Calculations on MgRh4B4 (magnesium rhodium boride) (P4_2/nmc) with r2SCAN yield a reflectance (450 nm) of 50 %, a reflectance (550 nm) of 52 %, a reflectance (633 nm) of 52 % and a reflectance (650 nm) of 51 %.
Calculations on SnIrTe4 (tin iridium telluride) (C2/m) with r²SCAN+rVV10 yield a reflectance (450 nm) of 51 %, a reflectance (550 nm) of 53 %, a reflectance (633 nm) of 53 % and a reflectance (650 nm) of 52 %.